Within DFT-PBE, Cd3ZnS2Se2 [Pm] is found to have a hole mass (harmonic mean over directions) of 0.233 m_e.
Within DFT-PBEsol, CrNbSe2 [No. 187] (+2% biaxial strain in the (10-10) plane, other dimensions held) (remark: not the ground state) is found to have a mean distance to the nearest neighbour of 2.537 Å, a shortest distance from Nb to its first shell of neighbours of 2.585 Å and a longest distance from Nb to its first shell of neighbours of 2.597 Å.
AlIn2As2Sb [No. 44] was studied in r²SCAN+rVV10, where its volume equals 28.4 Å³/atom.
RhGdSb2 [No. 129] was studied in PBE+U, where its formation energy equals -0.77 eV/atom.